Calculated properties

1. 4Hb-TaS₂, Gd-on-Ta substitution (GdTa) (site 2 of 2), 6.25% Gd doping: HSEsol maximum atom-resolved spin moment 7.040 Bohr magnetons
2. BaSr₂Fe₂O₆ in I4/mmm, (101) surface, film thickness 7.6 Å: HSE06 hybrid DFT (remark: not the ground state) maximum atom-resolved spin moment 3.980 Bohr magnetons
3. Na₂Li₂NpO₅ in Cm: HSE12s maximum atom-resolved spin moment 1.036 Bohr magnetons
4. orthorhombic CaFeO₃, (100) surface, film thickness 5.3 Å: r2SCAN+rVV10 maximum atom-resolved spin moment 2.997 Bohr magnetons
5. RbTlLiMnH₆ in P3m1: HSE06 hybrid DFT maximum atom-resolved spin moment 1.764 Bohr magnetons, E_mix (ref. Tl₂LiMnH₆ and Rb₂LiMnH₆, both P3̄m1) -2.055 meV/atom
6. U₂N₂ICl in P4mm: optPBE-vdW maximum atom-resolved spin moment 1.980 Bohr magnetons
7. FeNb₂O₆ in C2/m, (001) surface, film thickness 11.9 Å: DFT (PBEsol) maximum atom-resolved spin moment 3.305 Bohr magnetons
8. monoclinic NiWO₄, (010) surface, film thickness 11.2 Å: r2SCAN+rVV10 (remark: not the ground state) maximum atom-resolved spin moment 1.686 Bohr magnetons
9. La₂ScFeO₆ in P1̄: r2SCAN+rVV10 (remark: not the ground state) maximum atom-resolved spin moment 4.051 Bohr magnetons
10. RbH₄VO₂F₄ in C2/c: MS-PBEl maximum atom-resolved spin moment 1.882 Bohr magnetons
11. Ni₂AsPO₈ in Imm2: WC maximum atom-resolved spin moment 0.835 Bohr magnetons
12. MnCr2Se4 in Fd-3m: SCAN maximum atom-resolved spin moment 4.349 Bohr magnetons
13. BaSr2FeO5, (010) film, about 12 Å thick (on the ordered crystal's own axes), with S for the outermost O: HSE12 maximum atom-resolved spin moment 4.096 Bohr magnetons
14. ErSCl in Pmmn, nanosheet, 2-layer: HSE06+D3(BJ) maximum atom-resolved spin moment 2.957 Bohr magnetons
15. Zr₃GeO₈ in I4̄2m, Re-on-Zr substitution (ReZr) (4-fold site), 16.7% Re doping: DD-r2SCANH (remark: doubtful: differences from other cells or methods may come from unequal k-meshes, smearings or other settings) maximum atom-resolved spin moment 1.743 Bohr magnetons
16. Ni₂PtF₈ in C2/m, (100) surface, film thickness 9.2 Å: r2SCAN meta-GGA (remark: not the ground state) maximum atom-resolved spin moment 1.739 Bohr magnetons
17. Bi4V2O11 in P-1, neutral V-on-Bi antisite (site 2 of 2), 34-atom cell: r2SCAN meta-GGA (remark: doubtful: two programs disagree under PBEsol) maximum atom-resolved spin moment 1.573 Bohr magnetons
18. NbMnCoGa in F4̄3m, (110) surface, film thickness 4.2 Å: HISS maximum atom-resolved spin moment 3.873 Bohr magnetons
19. rock salt CrN, (001) surface, film thickness 18.2 Å: HSE03 (remark: not the ground state) maximum atom-resolved spin moment 2.932 Bohr magnetons
20. Sc2CrH6 in Fm-3m, neutral H vacancy, 36-atom cell: HSE06 hybrid DFT (remark: doubtful: the result may have an error that comes from the set-up or the analysis) maximum atom-resolved spin moment 0.060 Bohr magnetons
21. FrOsF6 in R-3, (11-20) surface, 8.1 Å film: DFT (PBEsol) maximum atom-resolved spin moment 1.569 Bohr magnetons
22. orthorhombic perovskite CaRuO₃, (001) surface, film thickness 10.6 Å: HSE06 hybrid DFT (remark: doubtful: the result may have an error that comes from the set-up or the analysis) maximum atom-resolved spin moment 1.311 Bohr magnetons
23. PuOBr in P4/nmm: HSE06 hybrid DFT maximum atom-resolved spin moment 4.336 Bohr magnetons
24. Sc2VAlO6 in R3: r2SCAN meta-GGA maximum atom-resolved spin moment 1.592 Bohr magnetons